Calculated properties

formula	system	functional	Ead of H using RPBE [eV]
CaF2-type nickel disilicide	(1 1 1)-oriented surface	RPBE	-0.16